- Hg2Pb5S4Se3 (R3m): HISS conduction-band effective mass 0.20 m_e
- MgMn2Se2Te (Imm2): DFT-LDA (remark: not the ground state; doubtful: the gap is so narrow that the bands may be inverted) conduction-band effective mass 2.07 m_e
- SrAlGaPo4 (I222): r²SCAN conduction-band effective mass 0.22 m_e
- Fr3HBrCl (C2/m): GGA-PBEsol conduction-band effective mass 0.41 m_e
- Mg2TiGeO6 (C2/m): GGA-PBEsol (remark: doubtful) conduction-band effective mass 1.19 m_e
- Mg3HgS4 (P-43m): DFT-LDA conduction-band effective mass 0.19 m_e
- Mg4STe3 (R3m): HSE conduction-band effective mass 0.24 m_e
- Cs3TeO4F (P-43m): r²SCAN conduction-band effective mass 0.71 m_e